Calculated properties

compound  space group  functional  result
NaLi₃GeO₄  I4₁/a, #88  r2SCAN meta-GGA  one-dimensional r.m.s. amplitude of vibration of sodium atoms at 0 K 0.073 Å; one-dimensional r.m.s. amplitude of vibration of lithium atoms at 0 K 0.081 Å; one-dimensional r.m.s. amplitude of vibration of germanium atoms at 0 K 0.037 Å; one-dimensional r.m.s. amplitude of vibration of oxygen atoms at 0 K 0.060 Å
Co2P-type MnFeP  -  r2SCAN meta-GGA  one-dimensional r.m.s. amplitude of vibration of manganese atoms at 0 K 0.042 Å; one-dimensional r.m.s. amplitude of vibration of iron atoms at 0 K 0.036 Å; one-dimensional r.m.s. amplitude of vibration of phosphorus atoms at 0 K 0.042 Å
La₂CuInS₅  Cmc2₁, #36  r2SCAN meta-GGA  one-dimensional r.m.s. amplitude of vibration of lanthanum atoms at 0 K 0.036 Å; one-dimensional r.m.s. amplitude of vibration of copper atoms at 0 K 0.052 Å; one-dimensional r.m.s. amplitude of vibration of indium atoms at 0 K 0.040 Å; one-dimensional r.m.s. amplitude of vibration of sulfur atoms at 0 K 0.052 Å
B2 AuZn  Pm3̄m, #221  r2SCAN meta-GGA  one-dimensional r.m.s. amplitude of vibration of gold atoms at 0 K 0.042 Å; one-dimensional r.m.s. amplitude of vibration of zinc atoms at 0 K 0.051 Å
MgCrBO4  Pnma  r2SCAN+U  one-dimensional r.m.s. amplitude of vibration of magnesium atoms at 0 K 0.048 Å; one-dimensional r.m.s. amplitude of vibration of chromium atoms at 0 K 0.035 Å; one-dimensional r.m.s. amplitude of vibration of boron atoms at 0 K 0.049 Å; one-dimensional r.m.s. amplitude of vibration of oxygen atoms at 0 K 0.049 Å
BiMnO3  Pnma  r2SCAN+U  one-dimensional r.m.s. amplitude of vibration of bismuth atoms at 0 K 0.033 Å; one-dimensional r.m.s. amplitude of vibration of manganese atoms at 0 K 0.038 Å; one-dimensional r.m.s. amplitude of vibration of oxygen atoms at 0 K 0.061 Å
Rb₂Pt(IO₃)₆  R3̄, #148  r2SCAN meta-GGA  one-dimensional r.m.s. amplitude of vibration of rubidium atoms at 0 K 0.051 Å; one-dimensional r.m.s. amplitude of vibration of platinum atoms at 0 K 0.029 Å; one-dimensional r.m.s. amplitude of vibration of iodine atoms at 0 K 0.036 Å; one-dimensional r.m.s. amplitude of vibration of oxygen atoms at 0 K 0.066 Å
perovskite YTiO₃  -  r2SCAN+U  one-dimensional r.m.s. amplitude of vibration of yttrium atoms at 0 K 0.037 Å; one-dimensional r.m.s. amplitude of vibration of titanium atoms at 0 K 0.037 Å; one-dimensional r.m.s. amplitude of vibration of oxygen atoms at 0 K 0.056 Å